With r²SCAN, we obtain for magnesium metavanadate (P21, no. 4) a mass density of 3.66 g/cc.